First-principles data

We ran r²SCAN+rVV10//rev-vdW-DF2 on OOH on Cl/Ru(0001) at an Cl precoverage of 5.9 atoms/nm² (supercell area of 1.02 nm²) (remark: the same calculation in rev-vdW-DF2 missed its lab check on clean surfaces; an adsorbed state may be short-lived; a bond is so stretched that an adsorbate may be little more than its pieces; includes a transfer of charge that depends on the cell, and is probably overstated) and found that its adsorption energy relative to that on the clean surface (positive = destabilized) is 0.50 eV.
When RhH(CO)4 adsorbed on Rh(111) precovered with 6.0 CO per nm² (1.01 nm² cell) is calculated with RPBE//rev-vdW-DF2 (remark: the same calculation in rev-vdW-DF2 missed its lab check on clean surfaces; a ligand is bound by another atom than usual; an adsorbed state may be short-lived; it may split as it lands; a bond is so stretched that an adsorbate may be little more than its pieces; it binds differently on the clean surface), the adsorption energy relative to that on the clean surface (positive = destabilized) is 0.96 eV.
We ran optB88-vdW//rev-vdW-DF2 on OH coadsorbed with EtCp on Ir(211) (EtCp preadsorbed at 1.6 nm⁻²) (supercell area of 1.82 nm²) (remark: the same calculation in rev-vdW-DF2 missed its lab check on clean surfaces; the clean surface's cell may differ in width) and found that its adsorption energy relative to that on the clean surface (positive = destabilized) is 0.07 eV.
When COOH adsorbed on Mo(110) precovered with 1.7 (CH3)3CN per nm² (1.75 nm² cell) is calculated with optB88-vdW//rev-vdW-DF2 (remark: the same calculation in rev-vdW-DF2 missed its lab check on clean surfaces; the clean surface's cell may differ in width), the adsorption energy relative to that on the clean surface (positive = destabilized) is -0.13 eV.